formula & space group & method & result \\
\hline
Rb3Na2NpO6 & C2/m & r²SCAN shifted to the HSE06 gap + SOC & refractive index at long wavelengths 1.83; electronic permittivity 3.36; refractive index at 589 nm 1.88; birefringence at long wavelengths 0.010; birefringence at 589 nm 0.010; Abbe number 20 \\
RbTl2IF2 & P21/m & r²SCAN+rVV10 shifted to the HSE06 gap & refractive index at long wavelengths 2.04; electronic permittivity 4.15; refractive index at 589 nm 2.13; birefringence at long wavelengths 0.120; birefringence at 589 nm 0.158; Abbe number 14 \\
thallium dodecahydro-closo-dodecaborate (Tl2B12H12) & Fm-3 & r²SCAN shifted to the HSE06 gap + SOC & refractive index at long wavelengths 1.88; electronic permittivity 3.54; refractive index at 589 nm 1.93; Abbe number 27; onset of direct absorption at 1 per μm 5.06 eV; computed onset above band gap 0.41 eV \\
CaCoAs2O7 & P21/c & r²SCAN+U shifted to the HSE06 gap & refractive index at long wavelengths 1.78; electronic permittivity 3.16; refractive index at 589 nm 1.81; birefringence at long wavelengths 0.036; birefringence at 589 nm 0.039; Abbe number 41 \\
PaSnI6 & C2/m & r²SCAN+rVV10 shifted to the HSE06 gap & refractive index at long wavelengths 2.16; electronic permittivity 4.64; refractive index at 589 nm 2.25; birefringence at long wavelengths 0.117; birefringence at 589 nm 0.149; Abbe number 17 \\
Si2NCl5 & P21/c & r²SCAN+rVV10 shifted to the HSE06 gap & refractive index at long wavelengths 1.65; electronic permittivity 2.72; refractive index at 589 nm 1.67; birefringence at long wavelengths 0.074; birefringence at 589 nm 0.078; Abbe number 52 \\
Ca3GeBr8 & R-3m & r²SCAN+rVV10 shifted to the HSE06 gap & refractive index at long wavelengths 1.93; electronic permittivity 3.74; refractive index at 589 nm 2.00; birefringence at long wavelengths 0.054; birefringence at 589 nm 0.061; Abbe number 21 \\
strontium stannate (SrSnO3) & R-3c & r²SCAN shifted to the HSE06 gap & refractive index at long wavelengths 1.92; electronic permittivity 3.69; refractive index at 589 nm 1.96; birefringence at long wavelengths 0.024; birefringence at 589 nm 0.025; Abbe number 33 \\